Formula; System; Functional; Remark; d(Si-H), q = 0 [angstrom]; Harmonic Si-H stretching-mode wavenumber (q = 0) [cm^-1]; Anharmonic ν(Si-H), q = 0 [cm^-1]; Harmonic Si-D stretch wavenumber at charge state 0 [cm^-1]; Anharmonic Si-D stretch wavenumber at charge state 0 [cm^-1]
O vacancy with added 2 H near the interface of HfO2/SiO2 on Si0.75Ge0.25(001) strained to Si; at a depth of 0.1 Å in a-SiO2 from interface 1, its boundary with the upper Si0.75Ge0.25(001) surface; r²SCAN; "one site in one model; this method missed its lab check"; 1.494; 2121; 2037; 1526; 1482
interface between SiO2 and Si(001) in model 3; Si dangling bond (backed by three Si, a model of the Pb1 centre) with added H near the interface, z = 1.1 Å into Si, with z = 0 at interface 1; r²SCAN; "one site in one model; this method missed its lab check"; 1.475; 2282; 2220; 1642; 1610